First-principles data

GaAl<sub>3</sub>Nb<sub>2</sub>Sc<sub>2</sub>Sb<sub>4</sub> (Cm, No. 8)
functional: GGA-PBEsol
mass density: 6.546 g cm⁻³
mean NN distance: 2.812 angstrom
a: 7.878 angstrom
unit-cell parameter b: 7.963 angstrom
lattice parameter c: 7.645 angstrom
conventional-cell β: 104.9 deg

1T-SnSe<sub>2</sub> (P-3m1, No. 164), 2D sheet, thickness of 2 layers
functional: PBE+D3(BJ)
theoretical energy gap: 0.66 eV
experiment: bulk SnSe2 (CdI2 type (C6), P-3m1): band gap 1.0 eV (indirect)

(11-20)-oriented Pb<sub>3</sub>Sn<sub>2</sub>Si<sub>3</sub> surface (P3m1, No. 156), 6.6 Å thick
functional: GGA-PBE
theoretical energy gap: 0.00 eV

ZnTe, (10-10) thin film, film thickness ~11 Å
functional: PBE+D3
E<sub>vac</sub> − E<sub>CBM</sub>: 3.19 eV